First-principles data

Na<sub>2</sub>MoO<sub>4</sub> (space group Cmcm) was studied in B3LYP, where its calculated smallest direct gap equals 6.253 eV. As measured, Na2MoO4 (Fd-3m) has an optical gap of 4.57 eV (absorption edge from [F(R)hv]^2 plot, UV-Vis diffuse reflectance).
W<sub>2</sub>MoReS<sub>8</sub> (space group P-6m2) (+1.5% [1-100]/[11-20] shear strain) was studied in rev-vdW-DF2, where its density of states within about 0.4 eV of the Fermi level equals 0.301 states/eV per atom, its energy relative to the unstrained cell equals 0.919 meV/atom and its shear stress equals 1.091 GPa.
Within r2SCAN, Ru3Ni (space group P-6m2) (remark: without LO-TO splitting) is found to have a top optical phonon of 274 cm-1.
Within PET-MAD-S 1.6 (machine-learned potential), In<sub>4</sub>Ga<sub>2</sub>Sb<sub>3</sub>As<sub>3</sub> (space group Cm) is found to have a shear modulus (Hill average) of 25.75 GPa, a Young's modulus (Hill average) of 65.96 GPa, a Poisson's ratio (Hill average) of 0.281, a Vickers hardness (empirical estimate) of 3.888 GPa, a longitudinal speed of sound in a polycrystal of 3.899 km/s and a transverse speed of sound in a polycrystal of 2.152 km/s.